Calculated properties

## dissociation of adsorbed CH3C(CH2)N into adsorbed CH3CN and CH2 on Si-terminated CoSi2(111) with 5.4 preadsorbed N atoms per nm², in-plane cell area 1.12 nm²
harmonic transition-state theory on optB88-vdW//rev-vdW-DF2 results
remark: the same calculation in rev-vdW-DF2 missed its lab check on clean surfaces' barriers; the surface itself rearranges; the layer has a lower arrangement that the search missed; the barrier may be too high, as the path starts above the reactants' lowest state; may include a further rebuilding of the surface; the layer is metastable
log10 of the forward rate constant in s⁻¹ (200 °C): -13.5
log10 of the forward rate constant in s⁻¹ (300 °C): -8.9
log10 of the forward rate constant in s⁻¹ (400 °C): -5.6

## bilayer of GaSe-type GaInSe2 (Se-Ga-In-Se from the bottom) on GaSe-type GaInSe2 (Se-In-Ga-Se from the bottom) sliding from AbbA BccB to AbbA CaaC stacking, site letters run upward through the stack, cations lowercase and anions uppercase
optB86b-vdW results
remark: not checked against measurements; sensitive to the choice of valence shells
energy of a shear domain wall (Frenkel-Kontorova model): 0.670 eV/nm
energy of a tensile domain wall (Frenkel-Kontorova model): 1.096 eV/nm
width of a tensile domain wall (Frenkel-Kontorova model): 5.86 nm

## 2H-AlN, beryllium–beryllium complex (Be_Al–Be_Al), charge -1, spin 1/2, about Cs symmetry, nucleus: Be with 3 N at 1.71 to 1.73 Å, part of the defect, 2.6 Å from the atom with the most spin
DD-PBE0 on HSE06 geometries results
isotropic ⁹Be hyperfine coupling a: 1.52 MHz
axial ⁹Be hyperfine coupling b (A∥ = a + 2b): -0.67 MHz
quadrupole coupling eQVzz/h of ⁹Be: 2.00 MHz
net spin on the atom (in its Voronoi cell): 0.013 electrons

## argutite (GeO2), copper dopant on a germanium site (Cu_Ge), charge -2, spin 1/2, about C2h symmetry, nucleus: O with 3 Ge at 1.87 to 1.90 Å, 4.44 Å from the atom with the most spin, mean of 4 alike
r2SCAN on HSE06 geometries results
remark: in a test radical the isotropic part was over 25% off the all-electron value
isotropic ¹⁷O hyperfine coupling a: -1.63 MHz
axial ¹⁷O hyperfine coupling b (A∥ = a + 2b): -0.75 MHz